DFT results

Task: estimate the SevenNet-0 (machine-learned potential) result for Ru<sub>2</sub>CaS<sub>5</sub>O (space group Cm) (remark: doubtful: the cell and its end members may not have kept one structure).
Answer: excess enthalpy over a mechanical mixture of P-31m CaRu<sub>2</sub>O<sub>6</sub> and P-31m CaRu<sub>2</sub>S<sub>6</sub> 89.79 meV/atom